Co₃Al₂Si₂ (space group Cmmm, orthorhombic) by r²SCAN -> K0 193 GPa
NaPd2AlO6 (space group R3) by r2SCAN+rVV10 -> V/N 10.3 Å³/atom
BaFe₂TeSe₂ (space group Pm, monoclinic) by r²SCAN -> site magnetic moment (max.) 3.20 μ_B, magnetisation μ0M 0.00 T, energy change from FM to the most stable non-FM ordering -160.6 meV per magnetic atom
CsAu3Tl2As2 (space group R-3m) by r2SCAN+rVV10 -> net magnetization 0.00 μB per atom
GdU2O5F (space group Imm2) by r²SCAN -> V/N 13.7 Å³/atom
GdTl₄SbTe₂ (space group I4/mcm, tetragonal) by r²SCAN -> crystallographic density Dx 8.81 g cm⁻³, cohesion energy 2.97 eV/atom, electronic DOS g(EF) 0.04 per eV per atom
CsNi3PbSn4 (space group P3m1) by r²SCAN -> formation enthalpy -0.19 eV/atom
AcI₃ (space group P6₃/m, hexagonal) by r2SCAN+rVV10 -> V/N 42.0 Å³/atom
ZrSn2O6 (space group P42/mnm) by r2SCAN+rVV10 -> crystallographic density Dx 6.37 g cm⁻³, energy relative to competing phases 51 meV per atom, cohesion energy 5.85 eV/atom
Rb₄Mn₃Br₁₂ (space group C2/m, monoclinic) by r2SCAN+U+rVV10 -> V/N 30.8 Å³/atom
FeCo₃ (space group Pm3̄m, cubic) by PBE -> crystallographic density Dx 8.68 g cm⁻³, energy relative to competing phases 45 meV per atom, cohesion energy 4.98 eV/atom, electronic DOS g(EF) 0.97 per eV per atom
Cs₆PdPt₂ (space group Cmcm, orthorhombic) by PBE -> net magnetization 0.00 μB per atom
AlB2-type CrB₂ by r²SCAN -> formation enthalpy -0.35 eV/atom; vs experimental value: formation enthalpy -129.8 kJ/mol, or -0.4484 eV/atom (hexagonal)
BaB₂O₄ (space group Imma, orthorhombic) by r²SCAN -> crystallographic density Dx 4.51 g cm⁻³, energy relative to competing phases 66 meV per atom, cohesion energy 6.52 eV/atom; vs experimental value: BaB2O4 (β, R3c): density 3.85 g/cm³ (298 K)
K₂NiPdF₆ (space group I4/m, tetragonal) by PBE -> formation enthalpy -2.02 eV/atom
LuMgBC₂ (space group R3m, rhombohedral) by r²SCAN -> theoretical band gap 1.49 eV